When polar orthorhombic (Pca21) HfO2 with Al on 12.5% of the cation sites and compensating vacancies on 3.12% of the O sites, with the dopants filling adjacent cation planes in turn, normal to the polar phase's b axis (stress-free, Hf28Al4O62 cell) is calculated with r²SCAN (remark: not checked against measurements), the a lattice parameter is 5.231 Å, the b is 4.971 Å and the c-axis length is 5.053 Å.

When an O atom (bonded to 1 In, 1 Ga and 2 Zn at 1.84 to 2.64 Å) in amorphous In-Ga-Zn oxide (In:Ga:Zn = 2:1:1) (defect-free, quenched sample 4) is calculated with r²SCAN with semicore states (remark: such values missed their lab check; a learned potential made the glass), the C_Q(¹⁷O) is -4.24 MHz.

When the initial uptake of RuO4 after the inhibitor pyrrole (100 Pa; a full layer wherever it stays) on clean TiN(100) vs. amorphous Si3N4 (4.3 NH2/nm², 4.3 NH/nm²) (p_precursor = 10 Pa) is calculated with transition-state theory on optB88-vdW//r²SCAN+rVV10 (no better than guessing on published processes) (remark: r2SCAN+rVV10 missed its lab check on sticking probabilities; first steps on ideal surfaces, not a film's selectivity; one patch of a glass that a learned potential made; the limits are for a further step that takes 1 s or no time; the slab has a lower form; this approach missed its lab check on selectivity; uptake on Si3N4 is rough; uptake on TiN(100) may be too high), the lower bound on log₁₀(r_TiN(100)/r_Si3N4) at 350 °C is 6.7 and the upper bound on log10(r_TiN(100)/r_Si3N4) at 350 °C is 8.4.

We ran scalar-relativistic r²SCAN on an isolated pair of neutral F and Ni atoms (lowest electronic state found, spin-unrestricted) and found that its number of spin-up minus spin-down electrons with the atoms 0.9 Å apart is 1, its number of spin-up minus spin-down electrons with the atoms 1 Å apart is 1, its number of spin-up minus spin-down electrons with the atoms 1.1 Å apart is 1, its number of spin-up minus spin-down electrons with the atoms 1.2 Å apart is 1, its number of spin-up minus spin-down electrons with the atoms 1.3 Å apart is 1 and its number of spin-up minus spin-down electrons with the atoms 1.4 Å apart is 1.

We ran HSE on Ge on Ga's site next to a vacancy of N in wurtzite GaN in P63mc (in its lowest form at each charge) (remark: not checked against measurements) and found that its lowest eigenvalue of the elastic dipole tensor in charge state +1, with the Fermi level at the VBM (positive for lattice expansion) is -3.9 eV, its elastic dipole tensor, middle principal component, q = +1, EF at VBM, positive if the defect expands the lattice is -3.9 eV and its maximum principal elastic dipole, charge +1, EF − E_VBM = 0 (positive for expansion) is 5.8 eV.

We ran r²SCAN ΔSCF on a C-for-As substitution adjacent to interstitial H in GaAs (gallium arsenide) (charge 0, atom: C with 1 H at 1.11 Å and 3 Ga at 2.03 to 2.04 Å, part of the defect) (remark: such values missed their lab check; one k-point can split like atoms by about 0.3 eV) and found that its C 1s core-level shift with respect to C_As in the -1 charge state is 0.32 eV, its C 1s BE shift due to initial-state effects, relative to the C-on-As defect at q = -1 is 0.04 eV and its final-state relaxation contribution to the C 1s BE shift (reference: C on the As sublattice at charge -1) is 0.28 eV.

When the reaction H2O2 + Ga(OH)2(OGa(OH)2(H2O))(H2O) → Ga(OH)2(OOH)(H2O) + Ga(OH)3(H2O) in water (undissociated solutes at 1 mol L⁻¹ in pure water, no explicit solvent molecules) is calculated with DLPNO-CCSD(T)/CBS//B3LYP-D4 plus ωB97M-V/SMD solvation (remark: checked against only a few measurements), the Gibbs free energy change for the reaction at 25 °C is 43.2 kJ/mol.

We ran transition-state theory on r²SCAN+rVV10 with rev-vdW-DF2's prefactor on a single Au adatom on bare tetragonal W2N(001), of the β-Mo2N type (remark: this method missed its lab check on barriers; the slab's magnetism may be an artefact; the surface is metastable, as it has a lower form) and found that its site-to-site jump frequency per path along the second-easiest direction at 25 °C is 0.012 s⁻¹, its site-to-site jump frequency per path along the second-easiest direction at 100 °C is 9.3 s⁻¹, its site-to-site jump frequency per path along the second-easiest direction at 250 °C is 18000 s⁻¹ and its site-to-site jump frequency per path along the second-easiest direction at 400 °C is 1.2e+06 s⁻¹.

When Ga-doped ZnO (P63mc, 2.08% of Zn sites substituted, 8.8×10²⁰ cm⁻³) (without spin-orbit coupling, periodic arrangement of neutral dopant atoms, undoped bulk r2SCAN cell dimensions) is calculated with LAK on r²SCAN geometries (remark: the same calculation in HSE06 missed its lab check), the increase in the optical gap ΔEg,opt (undoped host, rigid bands, equal electron density) is 1.140 eV, the optical mass m_opt of the unperturbed host bands filled to the same electron concentration is 0.438 m_e and the ħω_p (unscreened, undoped host in the RBA, equal electron density) is 1.67 eV.

When an O atom (bonded to 3 In and 1 Zn; 2.61 Å from the defect) at an O vacancy holding one H (charge -1; as H on metal; the missing O was bonded to 2 In, 1 Ga and 1 Zn; nearest metals Zn at 1.8 Å, In at 1.8 Å, Zn at 2.5 Å, In at 2.7 Å and In at 3.5 Å) in amorphous In-Ga-Zn-O (In:Ga:Zn = 4:1:1) is calculated with HSE06 on r²SCAN geometries (remark: such values missed their lab check; a learned potential made the glass; it may ionize in a larger cell; metals trap two of the electrons, and in HSE06 such forms are almost never as stable as charge +1), the C_Q(¹⁷O) is 2.55 MHz.

We ran ωB97M-V//r²SCAN+rVV10 on Hf(NEt2)4 adsorbed on Si(100)-(2×1), with one H on each dimer atom (molecular adsorption, coverage 0.42 nm⁻²) (remark: not checked against measurements) and found that its ΔE_ads (negative means binding) is -0.98 eV.

When NbF4 adsorbed on Si-terminated NbSi2(10-12) is calculated with detailed balance with unit sticking on rev-vdW-DF2 (remark: this method missed its lab check on binding energies; some starts fell apart, so it may be short-lived), the log10 of the desorption rate constant in s⁻¹ at 200 °C is -4.8, the log10 of the desorption rate constant in s⁻¹ at 300 °C is -0.9 and the log10 of the desorption rate constant in s⁻¹ at 400 °C is 1.7.

When an N dangling bond (backed by two Al and one Ga) near the interface of SiO2 on the polar faces of Al0.25Ga0.75N (1.0 Å into the Al0.25Ga0.75N from interface 2, the N face, (000-1), of Al0.25Ga0.75N against SiO2) is calculated with HSE (remark: one site in one model; this method missed its lab check), the isotropic HFCC (14N) of the atom with the largest spin population, charge state 0 is 30.7 MHz.

When the gas-phase reaction SiH3(NHEt) → SiH3 + NHEt is calculated with ωB97M-V//PBE0-D3(BJ) (remark: not checked against measurements), the enthalpy of bond dissociation at 298 K is 403.0 kJ/mol, the reaction Gibbs energy, ΔrG, at T = 298 K and p = 1 bar is 355 kJ/mol, the reaction Gibbs energy, ΔrG, at T = 500 K and p = 1 bar is 322 kJ/mol and the reaction Gibbs energy, ΔrG, at T = 700 K and p = 1 bar is 288 kJ/mol.

We ran B2GP-PLYP-D3(BJ)//ωB97X-D3(BJ) on dissociative ionization of gas-phase MoF3Cl2 by electron impact to give MoF3Cl⁺ + Cl + 2e⁻ (remark: not checked against measurements) and found that its thermochemical threshold at 0 K is 11.73 eV.

We ran HSE06 on r²SCAN geometries on bulk SiGe (F-43m) in which Ga substitutes for 6.25% of the Ge (N_Ga = 1.5×10²¹ cm⁻³) (ordered alloy supercell, periodic charge-neutral doping, pristine r2SCAN lattice constants, SOC not included) (remark: not checked against measurements) and found that its depth of the Fermi level below the VBM (pristine host, same hole density, compensating jellium) is 0.450 eV.

When the gas-phase ion-pair dissociation e⁻ + GeOF2 → GeOF⁺ + F⁻ + e⁻ is calculated with B2GP-PLYP-D3(BJ)//ωB97X-D3(BJ) (remark: not checked against measurements), the thermochemical threshold at 0 K is 11.36 eV.

When a two-atom system of uncharged Be and N in free space (lowest state identified, spin-unrestricted SCF) is calculated with scalar-relativistic r²SCAN, the spin-squared expectation value ⟨S²⟩ at 1.2 Å is 0.76 and the spin-squared expectation value ⟨S²⟩ at 1.3 Å is 1.08.

We ran r²SCAN-D4//PBE0-D3(BJ) on the gas-phase reaction Ru(dmamp)2 → Ru(dmamp) + dmamp (dmamp: 1-dimethylamino-2-methyl-2-propoxo) (remark: not checked against measurements; a ground state's spin is unsure) and found that its enthalpy of bond dissociation at 298 K is 476.7 kJ/mol.

When an In atom (neighbours O at 2.06, 2.17, 2.18 and 2.31 Å; nearest metal Zn at 3.01 Å; 2.12 Å from the defect) with the most spin in its sphere at an O vacancy (charge +1; the missing O was bonded to 3 In and 1 Zn; nearest metals Zn at 2.0 Å, In at 2.1 Å, In at 2.5 Å, In at 3.0 Å and Zn at 3.6 Å) in amorphous In-Ga-Zn-O (In:Ga:Zn = 4:2:3) is calculated with HSE06 on r²SCAN geometries (remark: not checked against measurements; a learned potential made the glass; it may ionize in a larger cell; this method's Ga and In couplings were 30 to 70% too small in two measured radicals; the isotropic part lacks core polarization; this form is never the stable one in HSE06), the ¹¹⁵In isotropic hyperfine coupling constant is 2729 MHz, the weakest principal hyperfine coupling to the indium-115 nucleus is 2677 MHz, the ¹¹⁵In A-tensor principal value (middle by absolute value) is 2681 MHz and the ¹¹⁵In hyperfine interaction along the principal axis of strongest coupling is 2827 MHz.

When the band of the Hf-Cl stretch of Cl bonded to Hf (mixed with the torsion of OH bonded to Si; one mode per cell) at the reacting site before the step O-H* + O-HfCl3* → (O)2HfCl2* + HCl (earlier: HfCl4 binds at O-H and loses Cl as HCl) on amorphous SiO2 with 4.1 OH per nm² (1.5 nm² cell) is calculated with r²SCAN+rVV10 (remark: one small patch, and a learned potential made the glass), the d_avg of the bonds involved in the stretching mode is 2.305 Å and the bond-projected interatomic force constant in Cartesian coordinates is 16.1 eV/Å².

We ran DD-RSH-CAM on a Pt-for-Ga substitution in ZnInGaO4 (zinc indium gallium oxide) in R3m (remark: not converged with the cell's size; spin-orbit coupling matters here, and is left out; less sure for a partly filled d or f shell; the host's gap may be too wide) and found that its (2+/+) CTL above the VBM is 0.83 eV and its (2+/+) CTL below the CBM is 3.64 eV.

When N on Al's site in wurtzite AlN in P63mc (net spin 0 μB at charge 0 and 1 μB at charge -1, in a metastable form at charge 0) is calculated with HISS + one-dimensional multiphonon theory with HSE06 coupling (remark: a lower electronic state was found; other routes probably dominate; depends on where the coupling is taken; such values missed their lab check badly, and real capture can be far faster), the hole capture cross section by direct multiphonon emission at 300 K for the defect in charge state -1 is 8.3e-17 cm².

We ran transition-state theory on rev-vdW-DF2//r²SCAN+rVV10 on the reaction [C5H4N]* + Ru(EtCp)(dmpd) → dmpd* + [C5H4N]Ru(EtCp)* (Ru(EtCp)(dmpd) = (2,4-dimethylpentadienyl)(ethylcyclopentadienyl)ruthenium) at a full inhibitor layer of pyridine (bound by pyridine → C5H4N* + ½ H2; 4.5 per nm²), less one molecule per cell, on clean (100) surface of TiN (1.78 nm² periodic slab, gas held at 10 Pa) (remark: not checked against measurements; a structure isn't fully relaxed; from a constrained structure, not a true saddle; its electronic state is in doubt; with estimated vibrations) and found that its lg(k/s⁻¹) for the reaction starting from the adsorbed state, 250 °C is -52.6.

When O-site vacancy in the amorphous phase of Ga2O3 (realization no. 4 of the 180-atom cell, electron chemical potential at the CBM, atomic reference ½O2) is calculated with DD-PBE0 (remark: a learned potential made the glass; not checked against measurements; corrected for the glass's own relaxation; a lower path may be missing), the combined formation (lowest) and long-range migration energy, E_f + Eb, in the +2 charge state is 6.26 eV.

We ran r²SCAN-D4/SMD//B3LYP-D4 on the aqueous cleavage of the Si-N bond of SiH2(NH2)-NHSiH3 (a cluster model of hydrogen-rich nitride or polysilazane) by F⁻ (explicit solvation by 3 further H2O, 1 mol dm⁻³ etchant, associative mechanism as an alternative to the lowest route found) (remark: this method missed its lab check; rough, as a constrained structure stands in for a saddle; ωB97M-V's Si-N barriers are far below those from measured etch rates) and found that its largest free energy barrier at 25 °C measured from the reactants or any preceding minimum is 62.4 kJ/mol.

We ran r²SCAN + transition-state theory with r²SCAN vibrations on the Hf-Al compound HfAl in Cmcm (off-stoichiometric, +0.2 at.% Hf) (remark: this method missed its lab check on diffusion in compounds; a lower path may exist) and found that its Arrhenius activation energy of the a-axis net-transport diffusion coefficient (not the tracer one) of Al at 300 °C is 2.79 eV, its base-10 logarithm of the net-transport diffusion coefficient of aluminum along [100], as distinct from its tracer value, in cm²/s at 100 °C is -41.7, its base-10 logarithm of the net-transport diffusion coefficient of aluminum along [100], as distinct from its tracer value, in cm²/s at 300 °C is -28.6, its base-10 logarithm of the net-transport diffusion coefficient of aluminum along [100], as distinct from its tracer value, in cm²/s at 400 °C is -24.9, its frequency factor D0 for net Al transport along a (not the tracer value) is 0.0001 cm²/s and its ΔV* for Al diffusion ∥ a (net transport, not tracer) is 0.63 atomic volumes.

When diethyl sulfide adsorbed on amorphous HfO2 with 6.7×10¹⁴ OH/cm² (1.19 nm² periodic slab, gas held at 10 Pa) is calculated with transition-state theory on r²SCAN+rVV10 (remark: not checked against measurements; one patch of a glass that a learned potential made), the log₁₀ of the equilibrium fractional surface coverage of the undissociated molecule at 250 °C, reactions excluded is -2.0.

When B-substituted wurtzite AlN (4.17% cation-site substitution) ((0001) growth plane, +2% biaxial strain, disorder represented by a single quasi-random Al46B2N48 supercell) is calculated with GGA-PBEsol (remark: the same calculation in r2SCAN+rVV10 missed its lab check), the in-plane optical dielectric constant (perpendicular to c) is 4.65 and the high-frequency dielectric constant parallel to the c axis is 4.83.

We ran transition-state theory with Eckart tunneling on ωB97M-V//ωB97X-D3(BJ) on the gas-phase silylation BBr3 + SiH4 → BBr2SiH3 + HBr (remark: not checked against measurements) and found that its log10 P_rxn (per collision, T = 100 °C, high-pressure limit) is -25.4, its log10 P_rxn (per collision, T = 200 °C, high-pressure limit) is -20.7, its log10 P_rxn (per collision, T = 300 °C, high-pressure limit) is -17.7 and its log10 P_rxn (per collision, T = 400 °C, high-pressure limit) is -15.5.

We ran r²SCAN+rVV10 on TMCS on bare Al(111) (molecular adsorption, coverage 0.91 nm⁻²) (remark: this method missed its lab check) and found that its ΔE_ads (negative means binding) is -0.38 eV.

When the reaction Ru(cyclo[C(C(CH3)2)CHCHC(CH3)CHCH])(chd)* → Ru(chd)* + cyclo[C(C(CH3)2)CHCHC(CH3)CHCH]* on Ru(10-11) (chd: 1,3-cyclohexadiene) is calculated with RPBE//rev-vdW-DF2 (remark: close to its periodic image, so may depend on the cell's size; the top lies below the separated reactants or products), the activation barrier relative to the adsorbed reactant is -0.04 eV.